Computed values

We ran GAM on Ca substituting for In in InSiTe3 in P-31m (1 in 6) (remark: doubtful: it includes the strain energy of another functional's geometry) and found that its substitution energy is -1.55 eV.
When titanium-site vanadium in Ti3Pt in Pm-3n (1/24 substitution) is calculated with r2SCAN, the mean density of states in a window of roughly ±0.4 eV centred on EF is 1.109 states/eV per atom.
When the (100) surface of ZrInTe in I4/mmm (thickness t = 4.0 Å) is calculated with HSE06, the E_vac − EF is 4.20 eV.
We ran r2SCAN on neutral V_Ru in Ti2Ru in Cmcm (titanium-rich, 36 atoms/cell) and found that its formation enthalpy is 1.61 eV.
We ran HSEsol on a (101) slab of TaAl6 (~8 Å thick ({771} of the parent cubic lattice), outermost Al replaced by In) and found that its calculated bandgap is 0.00 eV.
When BaF2 (Fm-3m) is measured, the bulk modulus is 57 GPa. We ran r2SCAN on cubic BaF2 in Fm-3m and found that its K0 is 61 GPa.
We ran r2SCAN on Cs2KInBr4 in I4/mmm and found that its elastic stiffness coefficient c33 is 34.05 GPa, its elastic stiffness coefficient c44 is 2.83 GPa, its Hill-averaged Poisson ratio is 0.319, its longitudinal sound speed in the polycrystalline material is 2.492 km/s, its polycrystalline transverse sound velocity is 1.286 km/s and its Debye temperature derived from elastic moduli is 122.1 K.
We ran PBEsol on the (11-20) surface of AgZn2Ga in R3m (thickness t = 7.3 Å) and found that its average nearest-neighbor distance ⟨dNN⟩ is 2.587 Å, its separation of the film's two opposite outermost atomic planes is 5.492 Å and its shortest interatomic distance is 2.507 Å.